DFT results

When In4N2PSb (space group Cm) is calculated with vdW-DF-cx, the near-Fermi-level density of states (DOS, window half-width ≈ 0.2 eV) is 0.181 states/eV per atom. We ran rSCAN on Ag<sub>4</sub>Sn (space group #12) (+3.6% equibiaxial strain in (100)) and found that its near-Fermi-level density of states (DOS, window half-width ≈ 0.2 eV) is 0.256 states/eV per atom. When MnCoPtAu<sub>6</sub> (space group #8) is calculated with HSE06 (remark: doubtful: the cells may be in different spin or electronic states, so their differences needn't come from the stated change), the near-Fermi-level density of states (DOS, window half-width ≈ 0.2 eV) is 0.264 states/eV per atom and the spin polarization near the Fermi level is -12.29 %. When Ca2RhZnO6 (space group C2/m) is calculated with PBEsol, the near-Fermi-level density of states (DOS, window half-width ≈ 0.2 eV) is 0.414 states/eV per atom, the spin polarization near the Fermi level is -10.73 % and the largest local magnetic moment (spin contribution) is 1.209 μB.